{"compound": "SnSi4C", "space_group": "Cm", "system": "neutral C vacancy (next to 4 Si), 36-atom cell, from the pure elements", "method": "r2SCAN", "formation energy [eV]": 0.57}